DFT results

Crystal	Space group	Case	Method	Result
B1 N3 Zr4	Pm$\bar{3}$m, #221	-	isotropic Eliashberg theory in r2SCAN	isotropic Eliashberg T$_c$ 5.3 K
LiLu2AgMg8S12	C2	temperature: 450	r²SCAN	κ$_L$ along the highest-κ direction at 450 K (r2SCAN, BTE) 1.15 W/(m K); κ$_L$ (avg., isotopically pure, 450 K, r2SCAN-BTE) 1.13 W/(m K); fractional four-phonon contribution to the inverse lifetime of heat-carrying phonons at 450 K from Boltzmann transport theory at the r2SCAN level 17.0 %; phonon mean free path at 50% cumulative lattice thermal conductivity at 450 K (BTE, r2SCAN) 10.2 nm; phononic thermal conductivity κ$_{ph}$ parallel to the crystallographic a axis at 450 K from the BTE at the r2SCAN level 1.15 W/(m K); κ$_L$ along b at 450 K (r2SCAN, phonon BTE) 1.15 W/(m K)
Ta3Ge	Cmcm	(110) surface	r²SCAN	surface formation energy 2.71 J/m2
Cr1 Mg1 Te2	P$\bar{3}$m1, #164	-	r²SCAN	calculated bandgap 0.00 eV